Calculated properties

MgIr6Ga6 (space group P6/mmm, No. 191), at 16 GPa
functional: PBE
density of states within about 0.4 eV of the Fermi level: 0.578 states/eV per atom

GaTa (space group Cmmm)
functional: PBE
density of states within about 0.4 eV of the Fermi level: 0.434 states/eV per atom

Ru2Cu5Al5 (space group R3)
functional: PBEsol
density of states within about 0.4 eV of the Fermi level: 0.445 states/eV per atom

ZrTi7Si8 (space group Pmmm), -1% uniaxial strain along [100]
functional: PBEsol
density of states within about 0.4 eV of the Fermi level: 0.563 states/eV per atom
uniaxial stress, positive in tension: -1.217 GPa

WRu2IrO8 (space group Imm2, No. 44), at 10 GPa
functional: r²SCAN
density of states within about 0.4 eV of the Fermi level: 0.348 states/eV per atom

W3ReS6Se2 (space group P3m1, No. 156)
functional: LDA
density of states within about 0.4 eV of the Fermi level: 0.208 states/eV per atom

CSi2 (space group P3m1)
functional: PBEsol
density of states within about 0.4 eV of the Fermi level: 0.251 states/eV per atom

NbCo (space group Pm-3m)
functional: LDA
density of states within about 0.4 eV of the Fermi level: 1.439 states/eV per atom
largest spin moment on one atom: 0.678 μB